Computed values

According to PBEsol, Sn3 cluster adsorbed on monolayer MoTe2 (without surface reaction) (remark: the same calculation in r2SCAN+rVV10 missed its lab check) has an energy of the heaped or upright form relative to the flat-lying form of 0.20 eV.
According to HSE06+D3(BJ)//r2SCAN+rVV10, a 2-atom Mg nanocluster on the (101) face of α-cristobalite SiO2 carrying 2.4 Me3SiO groups/nm² and 2.4 OH groups/nm² (without surface reaction) (remark: the same calculation in r2SCAN+rVV10 missed its lab check; an atom lies within the surface) has an energy of the heaped or upright form relative to the flat-lying form of -0.18 eV.
According to HSE06+D3(BJ)//r2SCAN+rVV10, a 6-atom Co cluster on bare wurtzite ZnO(10-10) (unreacted with the surface) (remark: the same calculation in r2SCAN+rVV10 missed its lab check; a larger cell may hold a lower, longer shape; rests on an intact structure that is metastable against reacting with the surface; the program warned about an electronic state; the flat form isn't level) has an energy of the heaped or upright form relative to the flat-lying form of 0.40 eV.
At the rev-vdW-DF2 level, a 4-atom Re nanocluster on β-Si3N4(10-10) whose surface holds 4.5 NH2 and 4.5 NH per nm² (without surface reaction) (remark: the same calculation in r2SCAN+rVV10 missed its lab check; may include a change of the surface itself; rests on an intact structure that is metastable against reacting with the surface) shows an energy of the heaped or upright form relative to the flat-lying form of -0.66 eV.
According to HSE06+D3(BJ)//r2SCAN+rVV10, Ru_6 on clean monoclinic WO3(001) (without surface reaction) (remark: the same calculation in r2SCAN+rVV10 missed its lab check; may include a change of the surface itself; the program warned about an electronic state; the flat form isn't level) has an energy of the heaped or upright form relative to the flat-lying form of -2.54 eV.
According to RPBE, Sb_3/RuO2(110) (clean surface) (without surface reaction) (remark: the same calculation in r2SCAN+rVV10 missed its lab check; the slab's magnetism may be an artefact) has an energy of the heaped or upright form relative to the flat-lying form of 0.70 eV.
At the HSE06+D3(BJ)//r2SCAN+rVV10 level, a 6-atom Ta nanocluster on a bare rutile TiO2(110) support (without surface reaction) (remark: the same calculation in r2SCAN+rVV10 missed its lab check; rests on an intact structure that is metastable against reacting with the surface; the program warned about an electronic state; depends on the slab's thickness) shows an energy of the heaped or upright form relative to the flat-lying form of -2.22 eV.
At the rev-vdW-DF2 level, Zn_4/1T-HfS2 (monolayer) (without surface reaction) (remark: the same calculation in r2SCAN+rVV10 missed its lab check) shows an energy of the heaped or upright form relative to the flat-lying form of 0.33 eV.